Calculated properties

| Compound | Symmetry | Method | Remark | Average DOS within approximately ±0.4 eV of the Fermi level [states/eV per atom] |
|---|---|---|---|---|
| ZnLaSn | I4/mmm | DFT-HSE06 | doubtful | 0.436 |
| Ag3ZnAl6 | P-3m1 | DFT-PBEsol | - | 0.329 |